First-principles data

HSE predicts that the (110) surface of C10H12FeN6O2PdS4 (P-1) (ending in H over half a plane of H, C, H, HO, S and C, from the bulk band edges) has an E_vac − E_VBM of 5.2 eV.
r2SCAN+rVV10 predicts that the (101) surface of C6H3Li2N3O7 (P21) (ending in O over Li and OH, from the bulk band edges) has an E_vac − E_VBM of 6.9 eV.
r²SCAN predicts that the (01-12) Bi6O8S surface (R-3, rhombohedral) (BiO-terminated, with O beneath, from the bulk band edges) has an E_vac − E_VBM of 4.8 eV.
r2SCAN+rVV10 predicts that the (001) surface of K2OsCOBr5 (Pnma) (ending in O over Br, C, Br, Br and 2 K, from the bulk band edges) has an E_vac − E_VBM of 6.5 eV.
HSE predicts that the (110) AgCuAl2Te4 surface (I-4, tetragonal) (AgAlTe2-terminated, with CuAlTe beneath, from the bulk band edges) has an E_vac − E_VBM of 5.5 eV.
HSE gives the (10-11) apatite-type Ba2La3Si3O12F surface (terminated by a half layer of O, with a half layer of La, O, a half layer of O and Si beneath, from the bulk band edges) an E_vac − E_VBM of 6.4 eV.
HSE gives the (100) surface of CuNiO2 (C2/m) (ending in O over CuNi, from the bulk band edges) an E_vac − E_VBM of 5.8 eV.
r2SCAN+U gives the (001) Fe2TiO5 surface (C2/c, monoclinic) (O-terminated, with Ti beneath, from the bulk band edges) an E_vac − E_VBM of 7.0 eV.
r²SCAN gives the (100) Li3Ba2TaN4 surface (C2/c, monoclinic) (Li-terminated, with Ba beneath, from the bulk band edges) an E_vac − E_VBM of 2.7 eV.
HSE predicts that the (001) ordered GaSb0.5P0.5 surface (I-42d, tetragonal) (terminated by a half layer of Ga, with SbP beneath, from the bulk band edges) has an E_vac − E_VBM of 4.8 eV.
r²SCAN gives the (001) Ca2SnO2S2 surface (C2/m, monoclinic) (S-terminated, with Ca beneath, from the bulk band edges) an E_vac − E_VBM of 5.1 eV.
HSE predicts that the (11-1) NiSb2F12 surface (P-1, triclinic) (terminated by 2 F, with 4 F beneath, from the bulk band edges) has an E_vac − E_VBM of 11.1 eV.
r²SCAN gives the (10-10) BaSr2O3 surface (P-3m1, trigonal) (terminated by a half layer of BaO, with SrO beneath, from the bulk band edges) an E_vac − E_VBM of 3.8 eV.
HSE predicts that the (100) surface of ScRhZn4 (F-43m) (ending in Rh over 2 Zn, from the bulk band edges) has an E_vac − E_VBM of 4.2 eV.
HSE gives the (10-10) ordered Mg0.5Hg0.5Se surface (P3m1, trigonal) (MgSe-terminated, with HgSe beneath, from the bulk band edges) an E_vac − E_VBM of 6.0 eV.
r²SCAN predicts that the (101) surface of Ag2ZrF6 (P42/mnm) (ending in AgF over F, from the bulk band edges) has an E_vac − E_VBM of 6.5 eV.
r2SCAN+rVV10 gives the (110) PbSe2 surface (Pa-3, cubic) (terminated by PbSe2 (out of Pb2Se2), with Se beneath, from the bulk band edges) an E_vac − E_VBM of 4.2 eV.
HSE predicts that the (10-11) HoOF surface (R-3m, rhombohedral) (F-terminated, with Ho beneath, from the bulk band edges) (remark: 4f levels left out) has an E_vac − E_VBM of 8.3 eV.
HSE predicts that the (310) Ge3N4 surface (I-43d, cubic) (Ge-terminated, with 2 Ge beneath, from the bulk band edges) has an E_vac − E_VBM of 6.2 eV.
HSE predicts that the (001) surface of Ag2HgSnTe2Se2 (C2) (ending in half a plane of Hg over Te, from the bulk band edges) has an E_vac − E_VBM of 5.4 eV.
HSE predicts that the (110) ZnNi9O10 surface (P-1, triclinic) (ZnNi4O5-terminated, with Ni5O5 beneath, from the bulk band edges) has an E_vac − E_VBM of 5.7 eV.
r²SCAN gives the (101) ErAsTe surface (Pnma, orthorhombic) (ErTe-terminated, with Te beneath, from the bulk band edges) (remark: 4f levels left out) an E_vac − E_VBM of 4.2 eV.
r2SCAN+rVV10 gives the (110) surface of Zn4TeSe3 (P-43m) (ending in Zn2Se2 over Zn2TeSe, from the bulk band edges) an E_vac − E_VBM of 5.7 eV.
r2SCAN+U gives the (20-1) Sr2FeRuO6 surface (C2/m, monoclinic) (terminated by a half layer of Fe, with SrO2 beneath, from the bulk band edges) an E_vac − E_VBM of 4.0 eV.